DFT results

PET-MAD-S 1.6 (machine-learned potential) predicts that monoclinic Au5 Cu3 In1 in Cm, monoclinic has a bulk modulus of 115 GPa.
MVS predicts that trigonal Ir1 La6 Te2 in P31m, trigonal has a density of states within about 0.4 eV of the Fermi level of 1.010 states/eV per atom.
r2SCAN predicts that monoclinic Cs2 Ge2 Pb1 Te4 in C2/m, monoclinic (remark: doubtful) has an electron effective mass of 0.26 m_e.
r2SCAN gives a (0 1 0) slab of orthorhombic Ba2 Hf1 O1 S3 in Immm, orthorhombic (d_slab = 10.0 Å) a surface energy of 0.68 J/m2.
HSE06 gives the (110) surface of Ta3TiVC5 in I4mm (4.4 Å film) (remark: doubtful: it includes the strain energy of another functional's geometry) a surface energy of 1.85 J/m2.
r2SCAN predicts that a (1 0 0) slab of tetragonal In1 P1 Sr1 in P4/nmm, tetragonal (d_slab = 4.3 Å) has an ionization potential of 3.61 eV.
PBEsol gives Fe3AlSi2 in P4/mmm a volume of 10.6 Å³/atom.
r2SCAN+rVV10 gives rhombohedral S6 Si3 Sn1 in R3, rhombohedral an electron effective mass of 0.70 m_e.
HSE06 predicts that tetragonal Ag3 Al2 Ni1 Ti6 in I4mm, tetragonal (remark: doubtful: it includes the strain energy of another functional's geometry) has an energy of mixing from Ti3Ni2Al and Ti3Ag2Al in the P4/mmm structure of 99.82 meV/atom.
r2SCAN+rVV10 gives orthorhombic Al2 Nb1 Ni1 Ru2 in Amm2, orthorhombic a volume of 13.7 Å³/atom.
PBEsol predicts that AlB2 in P6/mmm has a density of states within about 0.4 eV of the Fermi level of 0.138 states/eV per atom.
HSE06 gives the (010) surface of BiSO3F in P21/m (7.1 Å film) a calculated band gap of 4.41 eV.
HSE06 gives a Fe dopant on an In site (6-fold site) in trigonal In3 Pt2 in P-3m1, trigonal (16.7% Fe doping) a density of states within about 0.4 eV of the Fermi level of 0.254 states/eV per atom, a spin polarisation near the Fermi level of -5.30 %, a net spin moment of the cell of 3.494 μB and a largest spin moment on one atom of 3.532 μB.
optPBE-vdW gives a (1 1 0) slab of tetragonal Ag4 Cu1 In1 in P4/mmm, tetragonal (d_slab = 4.2 Å) (remark: doubtful) a density of states within about 0.2 eV of the Fermi level of 0.393 states/eV per atom.
PBEsol+SOC gives hexagonal barium nickelate in P6_3mc, hexagonal a calculated widest gap near the Fermi level of 1.020 eV and a calculated gap between filled and empty levels of 1.020 eV.
PBEsol gives a (11-20) slab of rhombohedral La2 Mg1 Mn1 O6 in R-3, rhombohedral (d_slab = 11.0 Å) a surface energy of 1.22 J/m2.
PBEsol predicts that a neutral O vacancy (site 4 of 5) in Na3LiWO5 in P-1 (40-atom cell, from the pure elements) has a formation energy of 5.54 eV.
rev-vdW-DF2 predicts that a free-standing 2D crystal of rhombohedral In1 O3 Sb1 in R-3, rhombohedral (1L) has an electron effective mass of 0.78 m_e.
MACE-MPA-0 (machine-learned potential) gives hexagonal Mo1 Zn3 in P6_3/mmc, hexagonal a formation energy of 0.04 eV/atom.
r2SCAN gives Ru4GeSi3 in P4/mmm a lattice constant a of 2.935 Å and a lattice constant c of 11.77 Å.
PBEsol predicts that tetragonal Pt1 Rh1 W1 in I4mm, tetragonal has a density of states within about 0.2 eV of the Fermi level of 0.730 states/eV per atom and a mean Fermi velocity of 5.146 10⁵ m/s.
PBEsol gives orthorhombic Co1 Hf1 Si3 in Cmmm, orthorhombic an elastic Debye temperature of 492.7 K.
PET-OMat-S (machine-learned potential) predicts that Ir4SbAs3S4 in R3 has a formation energy of -0.52 eV/atom.
SevenNet-0 (machine-learned potential) predicts that LiInSi2O6 clinopyroxene has a formation energy of -2.45 eV/atom.